First-principles data

Calculations on AlGa<sub>7</sub>N<sub>2</sub>As<sub>6</sub> (R3, rhombohedral) with GFN1-xTB (tight binding) (remark: without LO-TO splitting) yield a highest phonon wavenumber at q = 0 (without LO–TO splitting) of 438 cm^-1.

With r²SCAN, we obtain for W<sub>2</sub>ThLaB<sub>8</sub> (Amm2, orthorhombic) (biaxially strained by +1.5% in the (001) plane, cell otherwise fixed) a calculated band-gap energy of 0.0 eV.

Calculations on monoclinic ZrO2 (P21/c) with GGA-PBEsol (remark: doubtful: the differences between the cells may be largely numerical noise or rounding) yield a direction-averaged hole mass m<sub>h</sub> (harmonic mean) of 2.381 m₀.

Calculations on Al<sub>2</sub>GaInP<sub>4</sub> (R3m, rhombohedral) ((0001) in-plane biaxial strain of -2%) with GFN1-xTB (tight binding) yield a V/N of 22 Å³ per atom.

With optB86b-vdW, we obtain for Mn<sub>3</sub>CdTe<sub>4</sub> (P-3m1, trigonal) (at 3 GPa) (remark: doubtful) a D(E) averaged from about 0.2 eV below to about 0.2 eV above E<sub>F</sub> of 0.397 states/eV per atom and a spin polarization around the Fermi energy of 13.28 %.

With PBE+D3(BJ), we obtain for BiYTe<sub>3</sub> (R3m, rhombohedral) ((0001) in-plane biaxial strain of +1.6%) a strain energy per atom of 3.395 meV atom⁻¹ and a ⟨σ<sub>∥</sub>⟩ (tension positive) of 1.014 GPa.

With GGA-PBEsol, we obtain for HgAs<sub>2</sub>O<sub>6</sub> (P-31m, trigonal) an incompressibility of 139 GPa.

Calculations on TaNb5P6 (Imm2) (-1.2% biaxial strain in the (010) plane) with PET-OMAD-S (machine-learned potential) yield a V/N of 15 Å³ per atom.

With rev-vdW-DF2, we obtain for Al<sub>3</sub>As<sub>2</sub>Sb (Imm2, orthorhombic) a Voigt–Reuss–Hill shear modulus of 36.08 GPa, a Hill Young's modulus E<sub>H</sub> of 90.21 GPa, a ν<sub>H</sub> of 0.250, a calculated Vickers hardness (empirical relation) of 5.448 GPa and an isotropic aggregate V<sub>P</sub> of 5.330 km s⁻¹.

Calculations on titanium(IV) oxide (Fd-3m, cubic) with GGA-PBE yield an energy relative to the P3121 phase of -2.10 meV atom⁻¹.

Calculations on WTiO<sub>5</sub> (Amm2, orthorhombic) (+4.5% axial strain in the [001] direction) with GGA-PBE yield a first-shell O bond distance (max.) of 2.134 Å and an average strain perpendicular to the loading direction of -1.028 %.

With GGA-PBEsol, we obtain for Cd<sub>3</sub>Ni<sub>4</sub>Si<sub>3</sub> (Pm, monoclinic) a formation energy of -0.3 eV per atom.